Computed values

beta′-Mg9Si5, substitutional Li impurity at the Si site (LiSi) (site 2 of 3), 1 in 10 by DFT (PBEsol) → substitution energy 0.9 eV
B6Co23 (No. 225), substitutional As impurity at the Co site (AsCo) (next to 3 B), 1 in 23 by DFT (PBEsol) → substitution energy 1.5 eV
BaO8S2Sr (No. 164), substitutional Cl impurity at the O site (ClO) (1-fold site), 1 in 24 by DFT (PBEsol) → substitution energy 2.8 eV
Se2Ta (No. 187), substitutional vanadium impurity at the Ta site (site 1 of 3), 1 in 12 by SevenNet-0 (machine-learned potential) (remark: doubtful: it includes the strain energy of another functional's geometry) → substitution energy 0.2 eV
Mg3Pb5S7Se (No. 8), substitutional Te impurity at the S site (TeS) (site 7 of 7), 1 in 21 by hybrid DFT (HSE06) (remark: doubtful: it includes the strain energy of another functional's geometry) → substitution energy 0.8 eV
CuHgF5 (C2/m), Cd substituting for Hg, 1 in 4 by PET-OMat-S (machine-learned potential) → substitution energy -2.3 eV
SrB2F8 (C2/m), Si substituting for B, 1 in 8 by DFT (r2SCAN) → substitution energy 2.2 eV
3R-InSe, substitutional Ni impurity at the In site (NiIn) (site 2 of 2), 1 in 14 by rVV10 → substitution energy 1.7 eV